At the PBE0-D3(BJ)//ωB97X-D3(BJ) level, an intermediate along the protonolysis pathway SiCl(CH<sub>3</sub>)<sub>3</sub>(g) + PH<sub>3</sub>(g) → CH<sub>3</sub>Si(CH<sub>3</sub>)<sub>2</sub>PH<sub>2</sub>(g) + HCl(g) (spin singlet, having only the reactant's H-P and the product's Si-P among the reacting bonds) (remark: not checked against measurements) shows an enthalpy at 298 K relative to the separated reactants of 106.0 kJ/mol. At the ωB97M-V//ωB97X-D3(BJ) level, the reactant complex of the gas-phase ligand exchange MoCp2Cl2 + BH3 → MoHCp2Cl + BH2Cl (S = 0) (remark: not checked against measurements) shows an enthalpy at 298 K relative to the separated reactants of -80.2 kJ/mol. According to r2SCAN-D4//ωB97X-D3(BJ), the pre-reactive complex for the protonolysis reaction Sn(CH<sub>3</sub>O)<sub>3</sub>Cl + CH<sub>3</sub>OH → Sn(CH<sub>3</sub>O)<sub>4</sub> + HCl in the gas phase (S = 0) (remark: not checked against measurements) has an enthalpy at 298 K relative to the separated reactants of -51.6 kJ/mol. At the ωB97M-V//ωB97X-D3(BJ) level, the product complex of the gas-phase protolysis Ta(N(CH3)2)5 + CH3CH(CH3)OH → Ta(CH3CH(CH3)O)(N(CH3)2)4 + HN(CH3)2 (singlet) (remark: not checked against measurements) shows an enthalpy at 298 K relative to the separated reactants of -122.7 kJ/mol. At the ωB97M-V//ωB97X-D3(BJ) level, the reactant complex of the gas-phase ligand exchange RuF5 + SiH3N(CH3)2 → Ru(N(CH3)2)F4 + SiH3F (quartet) (remark: not checked against measurements) shows an enthalpy at 298 K relative to the separated reactants of -225.2 kJ/mol. At the r2SCAN-D4//ωB97X-D3(BJ) level, the reactant complex of the gas-phase protolysis NbCl2F3 + HCl → NbCl3F2 + HF (singlet) (remark: not checked against measurements) shows an enthalpy at 298 K relative to the separated reactants of -18.8 kJ/mol. According to r2SCAN-D4//ωB97X-D3(BJ), the pre-reactive complex for the protonolysis reaction WCl<sub>3</sub>F<sub>2</sub> + HF → WCl<sub>2</sub>F<sub>3</sub> + HCl in the gas phase (doublet spin state) (remark: not checked against measurements; strong spin-orbit coupling is left out) has an enthalpy at 298 K relative to the separated reactants of -50.7 kJ/mol. According to PBE0-D3(BJ)//ωB97X-D3(BJ), an intermediate formed when PtF<sub>6</sub> undergoes gas-phase ligand exchange with SiH<sub>2</sub>I<sub>2</sub> to yield PtF<sub>5</sub>I and SiH<sub>2</sub>FI (triplet, whose only reacting bonds are the old Pt-F and the new Si-F) (remark: not checked against measurements; strong spin-orbit coupling is left out) has an enthalpy at 298 K relative to the separated reactants of -261.3 kJ/mol. According to r2SCAN-D4//ωB97X-D3(BJ), an intermediate formed when IrCl(CO)<sub>3</sub> undergoes gas-phase ligand exchange with Si<sub>2</sub>H<sub>6</sub> to yield IrH(CO)<sub>3</sub> and SiH<sub>3</sub>SiH<sub>2</sub>Cl (on the singlet surface, with no reacting bonds present except the existing Ir–Cl and the new Ir–H) (remark: not checked against measurements) has an enthalpy at 298 K relative to the separated reactants of -55.4 kJ/mol. According to ωB97M-V//ωB97X-D3(BJ), the product-side complex on the gas-phase ligand-exchange pathway from IrCl3 + AlI3 to IrCl2I + AlClI2 (triplet) (remark: not checked against measurements; strong spin-orbit coupling is left out) has an enthalpy at 298 K relative to the separated reactants of -239.1 kJ/mol. At the r2SCAN-D4//ωB97X-D3(BJ) level, the entrance-channel complex of the gas-phase MoI<sub>4</sub> + Si<sub>2</sub>H<sub>6</sub> → Mo(SiH<sub>3</sub>)I<sub>3</sub> + SiH<sub>3</sub>I silylation (multiplicity = 3) (remark: not checked against measurements) shows an enthalpy at 298 K relative to the separated reactants of -3.9 kJ/mol. At the r2SCAN-D4//ωB97X-D3(BJ) level, the product complex of the gas-phase ligand exchange Ru(CH2CHCH2)2(cod) + Si2H6 → RuH(CH2CHCH2)(cod) + CH2CHCH2SiH2SiH3 (singlet; cod: 1,5-cyclooctadiene) (remark: not checked against measurements) shows an enthalpy at 298 K relative to the separated reactants of -23.1 kJ/mol. According to PBE0-D3(BJ)//ωB97X-D3(BJ), the reactant complex of the gas-phase ligand exchange Hf(N(CH3)2)3Cp + Zn(C2H5)2 → Hf(N(CH3)2)2(C2H5)Cp + Zn(N(CH3)2)(C2H5) (S = 0) (remark: not checked against measurements) has an enthalpy at 298 K relative to the separated reactants of -35.9 kJ/mol. At the PW6B95-D3(BJ)//ωB97X-D3(BJ) level, the product complex of the gas-phase reaction Ti(N(CH3)2)4 + SiH3NHSiH3 → Ti(N(SiH3)2)(N(CH3)2)3 + HN(CH3)2 (singlet; second reactant: a molecular model of an imide bridge; surface modeled: silicon nitride) (remark: not checked against measurements) shows an enthalpy at 298 K relative to the separated reactants of -69.0 kJ/mol. According to PW6B95-D3(BJ)//ωB97X-D3(BJ), an intermediate of the gas-phase ligand exchange Ru(CH2CHCH2)2(cod) + AlCl3 → Ru(CH2CHCH2)(cod)Cl + Al(CH2CHCH2)Cl2 (singlet, with both the old and the new bonds; cod: 1,5-cyclooctadiene) (remark: not checked against measurements) has an enthalpy at 298 K relative to the separated reactants of -62.6 kJ/mol. According to PW6B95-D3(BJ)//ωB97X-D3(BJ), the SnCl<sub>2</sub>·CH<sub>3</sub>CH(CH<sub>3</sub>)OH reactant complex preceding gas-phase protolysis to Sn(CH<sub>3</sub>CH(CH<sub>3</sub>)O)Cl + HCl (S = 0) (remark: not checked against measurements) has an enthalpy at 298 K relative to the separated reactants of -75.6 kJ/mol. At the ωB97M-V//ωB97X-D3(BJ) (ωB97X-V for some structures) level, the reactant complex of the gas-phase reaction Mo(N(CH3)2)4 + cyclo[OSiH2OSiH2] → Mo(OSiH2OSiH2N(CH3)2)(N(CH3)2)3 (singlet; second reactant: a molecular model of a siloxane ring of two Si; surface modeled: silica) (remark: not checked against measurements) shows an enthalpy at 298 K relative to the separated reactants of -77.5 kJ/mol. According to PBE0-D3(BJ)//ωB97X-D3(BJ), the reactant complex of the gas-phase ligand exchange Co(tmeda)Cl2 + Al(C2H5)3 → Co(tmeda)(C2H5)Cl + Al(C2H5)2Cl (quartet; tmeda: tetramethylethylenediamine) (remark: not checked against measurements) has an enthalpy at 298 K relative to the separated reactants of -80.6 kJ/mol. At the PBE0-D3(BJ)//ωB97X-D3(BJ) level, the reactant complex of the gas-phase protolysis Sn(NH2)Cl3 + NH3 → Sn(NH2)2Cl2 + HCl (singlet) (remark: not checked against measurements) shows an enthalpy at 298 K relative to the separated reactants of -56.8 kJ/mol. At the PBE0-D3(BJ)//ωB97X-D3(BJ) level, the entrance-channel complex of the gas-phase W(CH<sub>3</sub>)<sub>6</sub> + CH<sub>3</sub> → W(CH<sub>2</sub>)(CH<sub>3</sub>)<sub>5</sub> + CH<sub>4</sub> abstraction (doublet spin state) (remark: not checked against measurements) shows an enthalpy at 298 K relative to the separated reactants of -1.5 kJ/mol. According to PBE0-D3(BJ)//ωB97X-D3(BJ), the reactant complex of the gas-phase protolysis Ga(C2H5)2(CH3O) + CH3OH → Ga(C2H5)(CH3O)2 + C2H6 (singlet) (remark: not checked against measurements) has an enthalpy at 298 K relative to the separated reactants of -57.3 kJ/mol. At the PW6B95-D3(BJ)//ωB97X-D3(BJ) level, the product complex of the gas-phase protolysis Ru(MeCp)2 + HI → Ru(MeCp)I + MeCpH (singlet; MeCpH: 1-methylcyclopentadiene) (remark: not checked against measurements) shows an enthalpy at 298 K relative to the separated reactants of 9.4 kJ/mol. According to PBE0-D3(BJ)//ωB97X-D3(BJ), the precursor complex in the gas-phase ligand metathesis of RhCl(CO)<sub>2</sub> with SiF<sub>4</sub> giving RhF(CO)<sub>2</sub> and SiClF<sub>3</sub> (S = 0) (remark: not checked against measurements) has an enthalpy at 298 K relative to the separated reactants of -31.7 kJ/mol. At the r2SCAN-D4//ωB97X-D3(BJ) level, the post-reaction complex of the gas-phase protolysis Ta(N(CH<sub>3</sub>)<sub>2</sub>)5 + N<sub>2</sub>H<sub>4</sub> → Ta(N(CH<sub>3</sub>)<sub>2</sub>)4(NH<sub>2</sub>NH) + HN(CH<sub>3</sub>)<sub>2</sub> (S = 0) (remark: not checked against measurements) shows an enthalpy at 298 K relative to the separated reactants of -57.7 kJ/mol.